{"compound": "O vacancy plus F close to the interface between monoclinic-phase HfO2(001) and amorphous SiO2", "system": "1.5 Å into the monoclinic HfO2 from interface 1", "method": "r2SCAN meta-GGA", "remark": "one site in one model; a lower state of another sort isn't counted; not checked against measurements", "passivation reaction energy (negative if exothermic) exchanging atoms with F2 molecules (Fermi level at mid-gap of monoclinic HfO2) [eV]": -6.37, "passivation reaction energy (negative if exothermic) from HF, releasing 1/2 H2 (Fermi level at mid-gap of monoclinic HfO2) [eV]": -3.56}